gas-phase abstraction step Co(TMEDA)Cl2 + Cl → Co(CH3N(CH3)CH2CHN(CH3)CH3)Cl2 + HCl, tmeda: tetramethylethylenediamine by ωB97X-D3(BJ) (remark: spin-contaminated) => Hirshfeld charge of Co in the first product 0.24 e